First-principles data

gas-phase silylation reaction Pt(CH3)2(CO)2 + SiH4 → Pt(SiH3)(CH3)(CO)2 + CH4
functional: transition-state theory with Eckart tunneling on ωB97M-V//ωB97X-D3(BJ)
remark: not checked against measurements
log10 of the high-pressure-limit rate constant (cm³ molecule⁻¹ s⁻¹) at 100 °C: -27.0
log10 of the high-pressure-limit rate constant (cm³ molecule⁻¹ s⁻¹) at 200 °C: -24.1
log10 of the high-pressure-limit rate constant (cm³ molecule⁻¹ s⁻¹) at 300 °C: -22.3
log10 of the high-pressure-limit rate constant (cm³ molecule⁻¹ s⁻¹) at 400 °C: -20.9

the gas-phase reaction SiCl(CH3)3 + Si(NH2)(OSiH3)3 → Si(CH3)3(NH2) + SiCl(OSiH3)3, second reactant: a molecular model of an amino group on oxide; surface modeled: silicon oxynitride
functional: transition-state theory with Eckart tunneling on PBE0-D3(BJ)//ωB97X-D3(BJ)
remark: not checked against measurements
log10 of the high-pressure-limit rate constant (cm³ molecule⁻¹ s⁻¹) at 100 °C: -28.8
log10 of the high-pressure-limit rate constant (cm³ molecule⁻¹ s⁻¹) at 200 °C: -26.4
log10 of the high-pressure-limit rate constant (cm³ molecule⁻¹ s⁻¹) at 300 °C: -24.9
log10 of the high-pressure-limit rate constant (cm³ molecule⁻¹ s⁻¹) at 400 °C: -23.8

gas-phase silylation Si(CH3)3(N(CH3)2) + Si2H6 → CH3N(CH3)Si(CH3)2SiH3 + SiH3CH3
functional: transition-state theory with Eckart tunneling on r2SCAN-D4//ωB97X-D3(BJ)
remark: not checked against measurements
log10 of the high-pressure-limit rate constant (cm³ molecule⁻¹ s⁻¹) at 100 °C: -61.8
log10 of the high-pressure-limit rate constant (cm³ molecule⁻¹ s⁻¹) at 200 °C: -52.1
log10 of the high-pressure-limit rate constant (cm³ molecule⁻¹ s⁻¹) at 300 °C: -45.7
log10 of the high-pressure-limit rate constant (cm³ molecule⁻¹ s⁻¹) at 400 °C: -41.2

abstraction reaction GeCl4 + CH3 → GeCl3 + CH3Cl in the gas phase
functional: transition-state theory with Eckart tunneling on CCSD(T)//ωB97X-D3(BJ)
remark: this method's rates of abstraction were about tenfold off measurements; its basis overbinds saddles with such heavy atoms, so the barrier is probably too low
log10 of the high-pressure-limit rate constant (cm³ molecule⁻¹ s⁻¹) at 100 °C: -23.7
log10 of the high-pressure-limit rate constant (cm³ molecule⁻¹ s⁻¹) at 200 °C: -21.3
log10 of the high-pressure-limit rate constant (cm³ molecule⁻¹ s⁻¹) at 300 °C: -19.8
log10 of the high-pressure-limit rate constant (cm³ molecule⁻¹ s⁻¹) at 400 °C: -18.7

the gas-phase reaction Si(CH3)3(N(CH3)2) + Si(OOH)(OSiH3)3 → Si(CH3)3(OOSi(OSiH3)3) + HN(CH3)2, second reactant: a molecular model of a hydroperoxide; surface modeled: silica
functional: transition-state theory with Eckart tunneling on r2SCAN-D4//ωB97X-D3(BJ)
remark: not checked against measurements; part of the path wasn't followed, so the barrier may be higher; overstated, as the saddle lies below the reactants
log10 of the high-pressure-limit rate constant (cm³ molecule⁻¹ s⁻¹) at 100 °C: -18.0
log10 of the high-pressure-limit rate constant (cm³ molecule⁻¹ s⁻¹) at 200 °C: -18.1
log10 of the high-pressure-limit rate constant (cm³ molecule⁻¹ s⁻¹) at 300 °C: -18.1
log10 of the high-pressure-limit rate constant (cm³ molecule⁻¹ s⁻¹) at 400 °C: -18.1

abstraction reaction ScCl3 + CH3 → ScCl2 + CH3Cl in the gas phase
functional: transition-state theory with Eckart tunneling on CCSD(T)//ωB97X-D3(BJ)
remark: not checked against measurements; in ωB97M-V at 300 °C it's limited by the products' separation, so only an upper bound; its basis overbinds saddles with such heavy atoms, so the barrier is probably too low
log10 of the high-pressure-limit rate constant (cm³ molecule⁻¹ s⁻¹) at 100 °C: -33.4
log10 of the high-pressure-limit rate constant (cm³ molecule⁻¹ s⁻¹) at 200 °C: -28.4
log10 of the high-pressure-limit rate constant (cm³ molecule⁻¹ s⁻¹) at 300 °C: -25.2
log10 of the high-pressure-limit rate constant (cm³ molecule⁻¹ s⁻¹) at 400 °C: -22.9

gas-phase abstraction Ru(C2H5)Cp(CO)2 + CH3 → Ru(C2H4)Cp(CO)2 + CH4
functional: transition-state theory with Eckart tunneling on r2SCAN-D4//ωB97X-D3(BJ)
remark: not checked against measurements
log10 of the high-pressure-limit rate constant (cm³ molecule⁻¹ s⁻¹) at 100 °C: -16.0
log10 of the high-pressure-limit rate constant (cm³ molecule⁻¹ s⁻¹) at 200 °C: -15.5
log10 of the high-pressure-limit rate constant (cm³ molecule⁻¹ s⁻¹) at 300 °C: -15.1
log10 of the high-pressure-limit rate constant (cm³ molecule⁻¹ s⁻¹) at 400 °C: -14.8

gas-phase abstraction Ru(PhEt)(chd) + CH3 → Ru(cyclo[CH2CHCHCHCHCH])(PhEt) + CH4, PhEt: ethylbenzene, chd: 1,3-cyclohexadiene
functional: transition-state theory with Eckart tunneling on r2SCAN-D4//ωB97X-D3(BJ)
remark: not checked against measurements
log10 of the high-pressure-limit rate constant (cm³ molecule⁻¹ s⁻¹) at 100 °C: -16.2
log10 of the high-pressure-limit rate constant (cm³ molecule⁻¹ s⁻¹) at 200 °C: -15.7
log10 of the high-pressure-limit rate constant (cm³ molecule⁻¹ s⁻¹) at 300 °C: -15.3
log10 of the high-pressure-limit rate constant (cm³ molecule⁻¹ s⁻¹) at 400 °C: -15.0

the gas-phase ligand exchange Si(CH3)3(N(CH3)2) + Si2H6 → SiH(CH3)3 + CH3N(CH3)SiH2SiH3
functional: transition-state theory with Eckart tunneling on PBE0-D3(BJ)//ωB97X-D3(BJ)
remark: not checked against measurements
log10 of the high-pressure-limit rate constant (cm³ molecule⁻¹ s⁻¹) at 100 °C: -31.6
log10 of the high-pressure-limit rate constant (cm³ molecule⁻¹ s⁻¹) at 200 °C: -28.3
log10 of the high-pressure-limit rate constant (cm³ molecule⁻¹ s⁻¹) at 300 °C: -26.1
log10 of the high-pressure-limit rate constant (cm³ molecule⁻¹ s⁻¹) at 400 °C: -24.5

gas-phase reaction Ru(chd)(CO)2 + Si(OH)(NH2)3 → RuH(OSi(NH2)3)(chd)(CO)2, second reactant: a molecular model of a silanol on nitride; surface modeled: silicon nitride; chd: 1,3-cyclohexadiene
functional: transition-state theory with Eckart tunneling on r2SCAN-D4//ωB97X-D3(BJ)
remark: not checked against measurements; part of the path wasn't followed, so the barrier may be higher
log10 of the high-pressure-limit rate constant (cm³ molecule⁻¹ s⁻¹) at 100 °C: -26.1
log10 of the high-pressure-limit rate constant (cm³ molecule⁻¹ s⁻¹) at 200 °C: -24.1
log10 of the high-pressure-limit rate constant (cm³ molecule⁻¹ s⁻¹) at 300 °C: -22.8
log10 of the high-pressure-limit rate constant (cm³ molecule⁻¹ s⁻¹) at 400 °C: -21.8

gas-phase silylation reaction SnCl4 + SiH2Cl2 → Sn(SiHCl2)Cl3 + HCl
functional: transition-state theory with Eckart tunneling on PBE0-D3(BJ)//ωB97X-D3(BJ)
remark: not checked against measurements
log10 of the high-pressure-limit rate constant (cm³ molecule⁻¹ s⁻¹) at 100 °C: -39.9
log10 of the high-pressure-limit rate constant (cm³ molecule⁻¹ s⁻¹) at 200 °C: -34.5
log10 of the high-pressure-limit rate constant (cm³ molecule⁻¹ s⁻¹) at 300 °C: -30.9
log10 of the high-pressure-limit rate constant (cm³ molecule⁻¹ s⁻¹) at 400 °C: -28.4

the gas-phase protolysis SiF4 + HCOOH → SiF3OCHO + HF
functional: transition-state theory with Eckart tunneling on ωB97M-V//ωB97X-D3(BJ)
remark: this method missed its lab check on rates
log10 of the high-pressure-limit rate constant (cm³ molecule⁻¹ s⁻¹) at 100 °C: -21.0
log10 of the high-pressure-limit rate constant (cm³ molecule⁻¹ s⁻¹) at 200 °C: -19.6
log10 of the high-pressure-limit rate constant (cm³ molecule⁻¹ s⁻¹) at 300 °C: -18.6
log10 of the high-pressure-limit rate constant (cm³ molecule⁻¹ s⁻¹) at 400 °C: -17.9

the gas-phase addition OsO4 + H2 → OsO2(OH)2
functional: transition-state theory with Eckart tunneling on ωB97M-V//ωB97X-D3(BJ)
remark: not checked against measurements; may be far slower at low pressure
log10 of the high-pressure-limit rate constant (cm³ molecule⁻¹ s⁻¹) at 100 °C: -25.8
log10 of the high-pressure-limit rate constant (cm³ molecule⁻¹ s⁻¹) at 200 °C: -22.9
log10 of the high-pressure-limit rate constant (cm³ molecule⁻¹ s⁻¹) at 300 °C: -21.0
log10 of the high-pressure-limit rate constant (cm³ molecule⁻¹ s⁻¹) at 400 °C: -19.6

gas-phase reaction Ru(C6H6) + Si(OH)4 → RuH(OSi(OH)3)(C6H6), second reactant: a molecular model of a silanol, in a model with no Si-H; surface modeled: silica
functional: transition-state theory with Eckart tunneling on PBE0-D3(BJ)//ωB97X-D3(BJ) (ωB97X-V for some structures)
remark: not checked against measurements; another of the model's groups binds in the highest saddle, which may lie too low; needs a change of spin, so may be far slower; overstated, as the saddle lies below the reactants
log₁₀ k_∞ at 100 °C (singlet PES, k_∞ in cm³ molec⁻¹ s⁻¹): -13.3
log₁₀ k_∞ at 200 °C (singlet PES, k_∞ in cm³ molec⁻¹ s⁻¹): -13.8
log₁₀ k_∞ at 300 °C (singlet PES, k_∞ in cm³ molec⁻¹ s⁻¹): -14.1
log₁₀ k_∞ at 400 °C (singlet PES, k_∞ in cm³ molec⁻¹ s⁻¹): -14.3

gas-phase conversion of InCl3 to InCl2I via protonolysis by HI with release of HCl
functional: transition-state theory with Eckart tunneling on CCSD(T)//ωB97X-D3(BJ)
remark: the same calculation in ωB97M-V missed its lab check on rates; overstated, as the saddle lies below the reactants; its basis overbinds saddles with such heavy atoms, so the barrier is probably too low
log10 of the high-pressure-limit rate constant (cm³ molecule⁻¹ s⁻¹) at 100 °C: -11.0
log10 of the high-pressure-limit rate constant (cm³ molecule⁻¹ s⁻¹) at 200 °C: -11.4
log10 of the high-pressure-limit rate constant (cm³ molecule⁻¹ s⁻¹) at 300 °C: -11.7
log10 of the high-pressure-limit rate constant (cm³ molecule⁻¹ s⁻¹) at 400 °C: -11.8

the gas-phase abstraction MoF5 + H → MoF4 + HF
functional: transition-state theory with Eckart tunneling on PW6B95-D3(BJ)//ωB97X-D3(BJ)
remark: not checked against measurements
log10 of the high-pressure-limit rate constant (cm³ molecule⁻¹ s⁻¹) at 100 °C: -15.4
log10 of the high-pressure-limit rate constant (cm³ molecule⁻¹ s⁻¹) at 200 °C: -14.5
log10 of the high-pressure-limit rate constant (cm³ molecule⁻¹ s⁻¹) at 300 °C: -13.8
log10 of the high-pressure-limit rate constant (cm³ molecule⁻¹ s⁻¹) at 400 °C: -13.4

the gas-phase protolysis Ru(CH3)Cp(CO)2 + CH3OH → Ru(CH3O)Cp(CO)2 + CH4
functional: transition-state theory with Eckart tunneling on PBE0-D3(BJ)//ωB97X-D3(BJ)
remark: the same calculation in ωB97M-V missed its lab check on rates
log10 of the high-pressure-limit rate constant (cm³ molecule⁻¹ s⁻¹) at 100 °C: -42.1
log10 of the high-pressure-limit rate constant (cm³ molecule⁻¹ s⁻¹) at 200 °C: -36.2
log10 of the high-pressure-limit rate constant (cm³ molecule⁻¹ s⁻¹) at 300 °C: -32.4
log10 of the high-pressure-limit rate constant (cm³ molecule⁻¹ s⁻¹) at 400 °C: -29.6

gas-phase silylation reaction TaBr5 + SiH2Cl2 → Ta(SiHCl2)Br4 + HBr
functional: transition-state theory with Eckart tunneling on PBE0-D3(BJ)//ωB97X-D3(BJ)
remark: not checked against measurements
log10 of the high-pressure-limit rate constant (cm³ molecule⁻¹ s⁻¹) at 100 °C: -31.7
log10 of the high-pressure-limit rate constant (cm³ molecule⁻¹ s⁻¹) at 200 °C: -28.1
log10 of the high-pressure-limit rate constant (cm³ molecule⁻¹ s⁻¹) at 300 °C: -25.7
log10 of the high-pressure-limit rate constant (cm³ molecule⁻¹ s⁻¹) at 400 °C: -24.0

gas-phase ligand exchange Cu(iPr-amd) + AlH(CH3)2 → CuH + Al(iPr-amd)(CH3)2, iPr-amd: N,N'-diisopropylacetamidinate
functional: transition-state theory with Eckart tunneling on r2SCAN-D4//ωB97X-D3(BJ)
remark: not checked against measurements; in ωB97M-V at 300 °C it's limited by collisions, so only an upper bound; overstated, as the saddle lies below the reactants
log10 of the high-pressure-limit rate constant (cm³ molecule⁻¹ s⁻¹) at 100 °C: -9.5
log10 of the high-pressure-limit rate constant (cm³ molecule⁻¹ s⁻¹) at 200 °C: -9.4
log10 of the high-pressure-limit rate constant (cm³ molecule⁻¹ s⁻¹) at 300 °C: -9.4
log10 of the high-pressure-limit rate constant (cm³ molecule⁻¹ s⁻¹) at 400 °C: -9.4

the gas-phase abstraction TaBr5 + CH3 → TaBr4 + CH3Br
functional: transition-state theory with Eckart tunneling on PW6B95-D3(BJ)//ωB97X-D3(BJ)
remark: not checked against measurements; strong spin-orbit coupling is left out
log10 of the high-pressure-limit rate constant (cm³ molecule⁻¹ s⁻¹) at 100 °C: -14.6
log10 of the high-pressure-limit rate constant (cm³ molecule⁻¹ s⁻¹) at 200 °C: -14.1
log10 of the high-pressure-limit rate constant (cm³ molecule⁻¹ s⁻¹) at 300 °C: -13.8
log10 of the high-pressure-limit rate constant (cm³ molecule⁻¹ s⁻¹) at 400 °C: -13.6

the gas-phase reaction CH3CH2SH + cyclo[OSiH2OSiH2OSiH2OSiH2] → CH3CH2SSiH2OSiH2OSiH2OSiH2OH, second reactant: a molecular model of a siloxane ring of four Si; surface modeled: silica
functional: transition-state theory with Eckart tunneling on r2SCAN-D4//ωB97X-D3(BJ)
remark: not checked against measurements
log10 of the high-pressure-limit rate constant (cm³ molecule⁻¹ s⁻¹) at 100 °C: -32.5
log10 of the high-pressure-limit rate constant (cm³ molecule⁻¹ s⁻¹) at 200 °C: -29.0
log10 of the high-pressure-limit rate constant (cm³ molecule⁻¹ s⁻¹) at 300 °C: -26.6
log10 of the high-pressure-limit rate constant (cm³ molecule⁻¹ s⁻¹) at 400 °C: -25.0

gas-phase oxidative addition of H2 to Ru(CH2CHCH2)2 to form RuH2(CH2CHCH2)2
functional: transition-state theory with Eckart tunneling on PW6B95-D3(BJ)//ωB97X-D3(BJ)
remark: the same calculation in ωB97M-V missed its lab check on rates; in ωB97M-V at 300 °C it's limited by collisions, so only an upper bound; overstated, as the saddle lies below the reactants; may be far slower at low pressure
log10 of the high-pressure-limit rate constant (cm³ molecule⁻¹ s⁻¹) at 100 °C: -8.8
log10 of the high-pressure-limit rate constant (cm³ molecule⁻¹ s⁻¹) at 200 °C: -8.8
log10 of the high-pressure-limit rate constant (cm³ molecule⁻¹ s⁻¹) at 300 °C: -8.7
log10 of the high-pressure-limit rate constant (cm³ molecule⁻¹ s⁻¹) at 400 °C: -8.8

gas-phase silylation Rh(C2H4)2(acac) + Si2H6 → Rh(C2H4)2(SiH3) + SiH3OC(CH3)(CHC(CH3)(O)), acac: acetylacetonate
functional: transition-state theory with Eckart tunneling on PBE0-D3(BJ)//ωB97X-D3(BJ)
remark: not checked against measurements; a far lower saddle may exist; the pair may be trapped as a complex
log10 of the high-pressure-limit rate constant (cm³ molecule⁻¹ s⁻¹) at 100 °C: -22.6
log10 of the high-pressure-limit rate constant (cm³ molecule⁻¹ s⁻¹) at 200 °C: -21.0
log10 of the high-pressure-limit rate constant (cm³ molecule⁻¹ s⁻¹) at 300 °C: -19.9
log10 of the high-pressure-limit rate constant (cm³ molecule⁻¹ s⁻¹) at 400 °C: -19.1

gas-phase conversion of SiHCl3 to SiHCl2OCH(CH3)2 via protonolysis by CH3CH(CH3)OH with release of HCl
functional: transition-state theory with Eckart tunneling on PBE0-D3(BJ)//ωB97X-D3(BJ)
remark: the same calculation in ωB97M-V missed its lab check on rates
log10 of the high-pressure-limit rate constant (cm³ molecule⁻¹ s⁻¹) at 100 °C: -20.8
log10 of the high-pressure-limit rate constant (cm³ molecule⁻¹ s⁻¹) at 200 °C: -19.7
log10 of the high-pressure-limit rate constant (cm³ molecule⁻¹ s⁻¹) at 300 °C: -18.9
log10 of the high-pressure-limit rate constant (cm³ molecule⁻¹ s⁻¹) at 400 °C: -18.4

the gas-phase reaction HCl + Si(OCH3)(OSiH3)3 → Si(OH)(OSiH3)3 + CH3Cl, second reactant: a molecular model of a methoxy group; surface modeled: silica
functional: transition-state theory with Eckart tunneling on ωB97M-V//ωB97X-D3(BJ)
remark: not checked against measurements
log10 of the high-pressure-limit rate constant (cm³ molecule⁻¹ s⁻¹) at 100 °C: -46.2
log10 of the high-pressure-limit rate constant (cm³ molecule⁻¹ s⁻¹) at 200 °C: -39.4
log10 of the high-pressure-limit rate constant (cm³ molecule⁻¹ s⁻¹) at 300 °C: -34.8
log10 of the high-pressure-limit rate constant (cm³ molecule⁻¹ s⁻¹) at 400 °C: -31.6

gas-phase oxidative addition of NH3 to Mo(C6H6)(CO)2 to form MoH(C6H6)(NH2)(CO)2
functional: transition-state theory with Eckart tunneling on PW6B95-D3(BJ)//ωB97X-D3(BJ)
remark: the same calculation in ωB97M-V missed its lab check on rates; may be far slower at low pressure; the pair may be trapped as a complex
log10 of the high-pressure-limit rate constant (cm³ molecule⁻¹ s⁻¹) at 100 °C: -19.7
log10 of the high-pressure-limit rate constant (cm³ molecule⁻¹ s⁻¹) at 200 °C: -18.4
log10 of the high-pressure-limit rate constant (cm³ molecule⁻¹ s⁻¹) at 300 °C: -17.4
log10 of the high-pressure-limit rate constant (cm³ molecule⁻¹ s⁻¹) at 400 °C: -16.7

gas-phase oxidative addition of Si2H6 to IrCl(CO)3 to form Ir(SiH3)2Cl(CO)3
functional: transition-state theory with Eckart tunneling on CCSD(T)//ωB97X-D3(BJ)
remark: the same calculation in ωB97M-V missed its lab check on rates; may be far slower at low pressure; its basis overbinds saddles with such heavy atoms, so the barrier is probably too low
log10 of the high-pressure-limit rate constant (cm³ molecule⁻¹ s⁻¹) at 100 °C: -21.9
log10 of the high-pressure-limit rate constant (cm³ molecule⁻¹ s⁻¹) at 200 °C: -20.4
log10 of the high-pressure-limit rate constant (cm³ molecule⁻¹ s⁻¹) at 300 °C: -19.3
log10 of the high-pressure-limit rate constant (cm³ molecule⁻¹ s⁻¹) at 400 °C: -18.6

the gas-phase ligand exchange SiCl(CH3)3 + Al(CH3)3 → Si(CH3)4 + Al(CH3)2Cl
functional: transition-state theory with Eckart tunneling on r2SCAN-D4//ωB97X-D3(BJ)
remark: not checked against measurements
log10 of the high-pressure-limit rate constant (cm³ molecule⁻¹ s⁻¹) at 100 °C: -28.2
log10 of the high-pressure-limit rate constant (cm³ molecule⁻¹ s⁻¹) at 200 °C: -25.5
log10 of the high-pressure-limit rate constant (cm³ molecule⁻¹ s⁻¹) at 300 °C: -23.7
log10 of the high-pressure-limit rate constant (cm³ molecule⁻¹ s⁻¹) at 400 °C: -22.4

abstraction reaction ZrCl4 + CH3 → ZrCl3 + CH3Cl in the gas phase
functional: transition-state theory with Eckart tunneling on PW6B95-D3(BJ)//ωB97X-D3(BJ)
remark: not checked against measurements
log10 of the high-pressure-limit rate constant (cm³ molecule⁻¹ s⁻¹) at 100 °C: -25.5
log10 of the high-pressure-limit rate constant (cm³ molecule⁻¹ s⁻¹) at 200 °C: -22.0
log10 of the high-pressure-limit rate constant (cm³ molecule⁻¹ s⁻¹) at 300 °C: -20.0
log10 of the high-pressure-limit rate constant (cm³ molecule⁻¹ s⁻¹) at 400 °C: -18.7

gas-phase conversion of SiH(CH3)3 to SiHI(CH3)2 via protonolysis by HI with release of CH4
functional: transition-state theory with Eckart tunneling on PBE0-D3(BJ)//ωB97X-D3(BJ)
remark: the same calculation in ωB97M-V missed its lab check on rates
log10 of the high-pressure-limit rate constant (cm³ molecule⁻¹ s⁻¹) at 100 °C: -30.2
log10 of the high-pressure-limit rate constant (cm³ molecule⁻¹ s⁻¹) at 200 °C: -26.6
log10 of the high-pressure-limit rate constant (cm³ molecule⁻¹ s⁻¹) at 300 °C: -24.2
log10 of the high-pressure-limit rate constant (cm³ molecule⁻¹ s⁻¹) at 400 °C: -22.5

GeCl4 + Al(C2H5)3 → GeCl3CH2CH3 + Al(C2H5)2Cl (gas-phase ligand exchange)
functional: transition-state theory with Eckart tunneling on PBE0-D3(BJ)//ωB97X-D3(BJ)
remark: not checked against measurements
log10 of the high-pressure-limit rate constant (cm³ molecule⁻¹ s⁻¹) at 100 °C: -21.5
log10 of the high-pressure-limit rate constant (cm³ molecule⁻¹ s⁻¹) at 200 °C: -20.3
log10 of the high-pressure-limit rate constant (cm³ molecule⁻¹ s⁻¹) at 300 °C: -19.4
log10 of the high-pressure-limit rate constant (cm³ molecule⁻¹ s⁻¹) at 400 °C: -18.8

the gas-phase reaction Hf(CH3)2Cp2 + SiF(OSiH3)3 → Hf(CH3)Cp2F + Si(CH3)(OSiH3)3, second reactant: a molecular model of a fluoride; surface modeled: silica
functional: transition-state theory with Eckart tunneling on PW6B95-D3(BJ)//ωB97X-D3(BJ)
remark: not checked against measurements
log10 of the high-pressure-limit rate constant (cm³ molecule⁻¹ s⁻¹) at 100 °C: -27.4
log10 of the high-pressure-limit rate constant (cm³ molecule⁻¹ s⁻¹) at 200 °C: -25.3
log10 of the high-pressure-limit rate constant (cm³ molecule⁻¹ s⁻¹) at 300 °C: -23.9
log10 of the high-pressure-limit rate constant (cm³ molecule⁻¹ s⁻¹) at 400 °C: -22.9